Q: What does HSE12 give for Hf$_2$InP [No. 194]?
A: The near-Fermi-level density of states (DOS, window half-width ≈ 0.2 eV) is 0.192 states/eV per atom.

Q: What does r2SCAN give for CrNi$_3$S$_4$ [No. 215]?
A: The near-Fermi-level density of states (DOS, window half-width ≈ 0.2 eV) is 1.077 states/eV per atom.